Simulation summary

Compound; Space group; Case; Method; Remark; Result
zinc-blende GaAs; F-43m; O_As-V_Ga pair, charge -1, spin 1/2, about Cs symmetry, nucleus: As with 4 Ga at 2.45 to 2.50 Å, 4.17 Å from the atom with the most spin, mean of 2 alike; HSE; "the isotropic part lacks core polarization; in a test radical the isotropic part was over 25% off the all-electron value"; "principal HFCC A(⁷⁵As), smallest in magnitude 3.73 MHz; intermediate-magnitude principal value of the ⁷⁵As hyperfine tensor 4.72 MHz; largest-magnitude principal value of the ⁷⁵As hyperfine tensor 51.0 MHz"
aqueous [Al(CH4N2O)(H2O)5]³⁺ ion; -; "octahedral, singlet, ligand bound by 1 carbonyl O; ligand, in any protonation state: urea"; ωB97M-V/SMD//B3LYP-D4 with 12 explicit outer waters; -; total IAO charge on the outer water molecules 0.87 e
surface reaction CH3N_ads → CH3_ads + N_ads on single-crystal Mo(111); -; -; rev-vdW-DF2; not checked against measurements; reaction energy E_rxn, non-interacting separate adsorbates -0.64 eV
Ge-doped zinc-blende AlN (18.8% of cation sites) with 6.25% compensating cation vacancies; -; zero stress, one Al36Ge9N48 special quasirandom structure (SQS); DFT-LDA; not checked against measurements; ΔE relative to wurtzite 54.0 meV per formula unit
amorphous In-Ga-Zn oxide (In:Ga:Zn = 1:3:2); -; "Zn atom (bonded to 4 O; 2.24 Å from the defect) at interstitial H (charge +1; as a hydroxyl; nearest metals Zn at 2.2 Å, Zn at 2.4 Å, Ga at 2.4 Å, Zn at 2.5 Å and Zn at 2.5 Å)"; r²SCAN; "not checked against measurements; a learned potential made the glass; without the cell's charged background, about 0.2 eV higher per unit of positive charge; with the core hole its sign may differ"; "initial-state ΔBE(Zn 1s) vs. the Zn mean in the defect-free film 0.64 eV; Zn 1s binding energy shift in the initial-state approximation, relative to the same atom without the defect 0.21 eV"
the aqueous equilibrium [Cd(H2O)7]²⁺ + SO4²⁻ ⇌ [Cd(SO4)(H2O)5] + 2 H2O; -; ligand, in any protonation state: sulfate; ωB97M-V/SMD//B3LYP-D4 with no outer waters; "this method missed its lab check; the method's mean absolute error on like measurements is 8.1 log units"; "log stability constant (log₁₀ K) at 25 °C 10.2; standard Gibbs free energy of reaction at 25 °C -58.5 kJ/mol"
the gas-phase dissociative electron attachment e⁻ + AlOCl → AlCl + O⁻; -; -; r2SCAN-D4//ωB97X-D3(BJ); not checked against measurements; thermochemical reaction threshold ΔE(0 K) 3.06 eV
rhombohedral LaAlO3; -; Sb_La, growth conditions chosen to minimise the dopant's formation energy, chemical potentials of 0 eV (Sb) and -6.18 eV (La) referenced to the elements; r2SCAN with HSE06 band edges; not checked against measurements; "defect formation energy ΔHD,q (q = +2, EF = EV) -1.40 eV; defect formation energy ΔHD,q (q = +1, EF = EV) 0.19 eV; defect formation energy ΔHD,q (q = 0, EF = EV) 1.38 eV; defect formation energy E^f for a mid-gap Fermi level 1.38 eV"
clean AlN(11-20) slab; -; neutral Si atom on Al's site, simulation cell of area 1.07 nm²; HSE06-D3(BJ)//r2SCAN+rVV10; "r2SCAN+rVV10 missed its lab check; the reference has a trapped carrier, so it depends on that one's depth"; "segregation energy from the fifth atomic layer to the top atomic layer (negative if favourable) -1.54 eV; segregation energy from the fifth atomic layer to the second atomic layer (negative if favourable) -0.84 eV; segregation energy from the fifth atomic layer to the third atomic layer (negative if favourable) -0.50 eV"
bis(1-dimethylamino-2-methyl-2-propoxo)tin adsorbed on α-cristobalite SiO2(101) with 4.9 single silanols per nm²; -; molecularly adsorbed at 0.61 per nm²; RPBE-D3//r2SCAN+rVV10; "the same calculation in r2SCAN+rVV10 missed its lab check; partly dissociated, with a bond stretched by over 18%"; adsorption energy (negative if bound) -1.38 eV
a free-standing (110) film of 10 cation layers cut from rock salt (Fm-3m) MgO; -; 2×2 cell, with 5 H2O taken up on each face per 50 Å² cell; r2SCAN+rVV10; "the same calculation in HSE06 missed its lab check; some molecules are loosely bound and turn easily; sensitive to the arrangement of H; the k-mesh can miss a band edge"; bulk-referenced ionization potential (average of the two surfaces) 6.71 eV
bare a-InGaZnO4; -; "etch step *In + *OH + HCl(g) → *In-Cl + H2O(g) (HCl turning OH into H2O, with its Cl going to In; once the site has reacted with 1 HCl), cell area 1.16 nm²"; r2SCAN+rVV10; "not checked against measurements; one patch of a glass that a learned potential made; other bonds change too; the reference surface relaxed to a lower form"; "reverse barrier from the adsorbed products 1.15 eV; effective barrier including desorption, defined as the largest rise from any state to a later state 1.26 eV"
Al(NH3)⁺ formation from gas-phase AlH(NH3) (e⁻ + AlH(NH3) → Al(NH3)⁺ + H + 2e⁻); -; -; B2GP-PLYP-D3(BJ)//ωB97X-D3(BJ); not checked against measurements; thermochemical reaction threshold ΔE(0 K) 7.86 eV
β-Si3N4(0001) with 6.0 NH2 and 6.0 NH per nm²; -; "band of the Si-Cl stretch of Cl bonded to Si (mixed with the torsion of NH2 bonded to Si; skeletal bend at Si bonded to two C, Cl and N; one mode per cell) at the reacting site after the step N-H* + SiMe3Cl → N-SiMe2Cl* + CH4, 1.5 nm² cell"; r2SCAN+rVV10; the product may have lower forms; "average interatomic distance in the bonds that stretch 2.104 Å; Cartesian force constant of the bonded pair projected onto the bond axis 10.1 eV/Å²"
gas-phase reaction cyclo[C(CH3)(SiH3)CHCHCHCH] → cyclo[C(CH2)CHCHCHCH] + SiH4; -; -; ωB97M-V//PBE0-D3(BJ); not checked against measurements; ΔrH(298 K) 116.9 kJ/mol
bare monoclinic HfO2(-111); -; "F atom (in F5W; bonded to W; F-W 1.84 Å) of reacted WF6 (split into F5W (on Hf and O) and F (on Hf)), coverage 0.76 per nm²"; r2SCAN+rVV10; other products may be lower; z coordinate relative to the highest non-hydrogen atom of the slab without adsorbate 2.9 Å